Computed values

Q: What does DFT (PBEsol) give for YScGe<sub>2</sub> in Amm2, no. 38?
A: The room-temperature resistivity is 25 micro-ohm cm.

Q: What does DFT (r2SCAN) give for Ti<sub>3</sub>W<sub>5</sub> in C2, no. 5?
A: The room-temperature resistivity is 22 micro-ohm cm.

Task: estimate the DFT (r2SCAN) result for Ni<sub>2</sub>GaAl in Fm-3m, no. 225.
Answer: room-temperature resistivity 7 micro-ohm cm

Q: What does DFT (PBEsol) give for Pd<sub>6</sub>Ge<sub>2</sub>Si in P-62m, no. 189?
A: The room-temperature resistivity is 17 micro-ohm cm.

Task: estimate the DFT (r2SCAN) result for YHfP<sub>2</sub> in R-3m, no. 166.
Answer: room-temperature resistivity 19 micro-ohm cm

Q: What does DFT (r2SCAN) give for TaV<sub>2</sub>W<sub>3</sub> in Amm2, no. 38 (using the TaNb<sub>2</sub>W<sub>3</sub> cell parameters)?
A: The room-temperature resistivity is 20 micro-ohm cm.

Q: What does DFT (r2SCAN) give for AgAl<sub>3</sub> in Pmmn, no. 59?
A: The room-temperature resistivity is 5 micro-ohm cm.

Q: What does DFT (r2SCAN) give for BaSrAuGe in R3m, no. 160?
A: The room-temperature resistivity is 83 micro-ohm cm.

Task: estimate the DFT (r2SCAN) result for MgIrPtZn in F-43m.
Answer: room-temperature resistivity 3 micro-ohm cm

Task: estimate the DFT (r2SCAN) result for Hf<sub>2</sub>ZrVN<sub>4</sub> in P-6m2, no. 187 (remark: doubtful).
Answer: room-temperature resistivity 122 micro-ohm cm

Q: What does DFT (PBEsol) give for CuPdP in F-43m, no. 216?
A: The room-temperature resistivity is 16 micro-ohm cm.

Q: What does DFT (r2SCAN) give for La<sub>2</sub>Ni<sub>2</sub>SiP in P-6m2, no. 187?
A: The room-temperature resistivity is 43 micro-ohm cm.

Q: What does DFT (PBEsol) give for ScNb2Al4 in I4/mmm (on the lattice of ScW2Al4)?
A: The room-temperature resistivity is 22 micro-ohm cm.

Task: estimate the DFT (PBEsol) result for In<sub>2</sub>NAs in P3m1, no. 156 (+1.5% equibiaxial strain in (10-10)).
Answer: room-temperature resistivity 58 micro-ohm cm

Task: estimate the DFT (PBEsol) result for Nb<sub>2</sub>ZrC<sub>3</sub> in Immm, no. 71.
Answer: room-temperature resistivity 20 micro-ohm cm

Q: What does DFT (r2SCAN) give for AgAl<sub>4</sub> in C2/m, no. 12?
A: The room-temperature resistivity is 6 micro-ohm cm.

Q: What does DFT (r2SCAN) give for MgY<sub>2</sub>Au in P4/mmm, no. 123?
A: The room-temperature resistivity is 42 micro-ohm cm.

Task: estimate the DFT (PBEsol) result for PdSn<sub>2</sub> in Fm-3m, no. 225.
Answer: room-temperature resistivity 12 micro-ohm cm

Task: estimate the DFT (r2SCAN) result for Cu<sub>5</sub>InTe in P4/mmm, no. 123 (using the Ni<sub>5</sub>InTe cell parameters).
Answer: room-temperature resistivity 11 micro-ohm cm

Q: What does DFT (PBEsol) give for LuPt in Cmcm, no. 63 (using the YPt cell parameters)?
A: The room-temperature resistivity is 16 micro-ohm cm.

Task: estimate the DFT (PBEsol) result for ScHfIrAg in F-43m.
Answer: room-temperature resistivity 42 micro-ohm cm

Q: What does DFT (r2SCAN) give for dititanium carbide in R-3m, no. 166?
A: The room-temperature resistivity is 30 micro-ohm cm.

Q: What does DFT (PBEsol) give for Sr<sub>2</sub>Ag<sub>3</sub> in Immm, no. 71?
A: The room-temperature resistivity is 17 micro-ohm cm.

Q: What does DFT (PBEsol) give for NbW2Mo5 in I4/mmm?
A: The room-temperature resistivity is 4 micro-ohm cm.